Calculated properties

When the second TS in the oxidation of the Ga-P linkage of the Ga(OH)2(H2O)-PH2 GaP cluster by Cl2 in aqueous solution (3 further explicit waters, etchant at 1 mol/L, multistep oxidation; at this point: Ga-P breaks) is calculated with ωB97M-V/SMD//B3LYP-D4, the bond order (Wiberg) of the Ga–P linkage to the departing fragment is 0.10, the charge of the central Ga in Knizia's intrinsic atomic orbital scheme is 1.32 e and the partial charge on the leaving phosphorus from intrinsic atomic orbital analysis is 0.35 e.
When the first intermediate (IM1) of the aqueous GaCl2(H2O)-PH2 + HBr reaction (Ga–P cleavage, GaP cluster model) (3 further explicit waters, etchant at 1 mol/L, its parts already together, a path on which the metal first binds the new group; at this point: with the bond whole and no new group other than water on the metal) is calculated with ωB97M-V/SMD//B3LYP-D4, the bond order (Wiberg) of the Ga–P linkage to the departing fragment is 0.59.